Calculated properties

formula, symmetry, theory, remark, ΔE_f [eV per atom]
NbRh₂Al, P4/mmm, OFR2, -, -0.8
ordered KMgP₀.₅Sb₀.₅, P4mm, PBEsol, -, -0.6
Ta₂WMo₂C₅, P3m1, optPBE-vdW, -, -0.2
AgIn₃As₂Se₂, P4̄m2, r2SCAN+D3(BJ)-ATM, -, -0.4
La2Co4Bi3As, Amm2, MACE-MPA-0 (machine-learned potential), -, -0.3
ordered In₃P₀.₅Sb₀.₅Bi₂, P3m1, PET-MAD-S 1.6 (machine-learned potential), -, -0.1
CdSnS₂, P4/mmm, r²SCAN, -, -0.5
La₂PdCu, Amm2, LDA, -, -0.4
NaSrP, P4/nmm, r²SCAN, -, -0.8
BaPbSnO₄, Cmcm, r²SCAN, -, -2.0
Ga₃B₃As₄Sb₂, P3m1, r²SCAN, -, 0.1
Ti3Ru4Cu, R-3m, OFR2, doubtful: it includes the strain energy of another functional's geometry, -0.5